First-principles data

Compound & Space group & Case & Functional & Remark & Surface energy [J/m²] & lab value \\
\hline
fluorite-type PtAl2 & Fm-3m & (110) surface, 8.3 Å film & optB86b-vdW & doubtful: it includes the strain energy of another functional's geometry & 1.57 & - \\
InP (110) surface & - & 12.6 Å film & LDA & doubtful: it includes the strain energy of another functional's geometry & 0.77 & surface energy 0.86 J/m² ((110) face, fracture surface energy) \\